Compound; Space group; Case; Method; Remark; ¹⁷⁷Hf Fermi contact hyperfine interaction [MHz]; Axial part (A∥ − A_iso)/2 of the ¹⁷⁷Hf hyperfine tensor [MHz]
monoclinic HfO2; P21/c; S on O's site next to Sn on Hf's site, charge +1, spin 1/2, on the O site with 3 Hf at a mean 2.08 Å, about C1 symmetry, nucleus: Hf with 6 O at 2.06 to 2.18 Å and 1 S at 2.48 Å, 2.48 Å from the atom with the most spin; DD-PBE0 on HSE06 geometries; "this charge is never the stable one; the isotropic part lacks core polarization"; -9.94; -0.62